PET-OMat-S (machine-learned potential) predicts that B2 AlIr has an arithmetic mean of the Voigt and Reuss shear moduli of 102.5 GPa, an E_Hill of 267.6 GPa, a C11 of 327.6 GPa, a C12 of 179.2 GPa and a C44 of 127.3 GPa.

SCAN predicts that MoWTiC2 (R3m) (remark: doubtful: it includes the strain energy of another functional's geometry) has a formation energy from the elements of -0.2 eV atom⁻¹.